[r²SCAN+D3(BJ)] rhombohedral CdSc2S4 (R-3m): hole mass (harmonic mean over directions) = 0.973 m_e
[TPSS] orthorhombic BAlN2 (Pca21), -1.5% biaxial strain in the (001) plane: hole mass (harmonic mean over directions) = 0.659 m_e, energy relative to the unstrained cell = 7.204 meV/atom, mean in-plane stress, positive in tension = -9.698 GPa
[r2SCAN] monoclinic BeSb2 (P21/c), at 5 GPa: hole mass (harmonic mean over directions) = 0.242 m_e
[rVV10] HfTi2SnS8 (P3m1): hole mass (harmonic mean over directions) = 0.886 m_e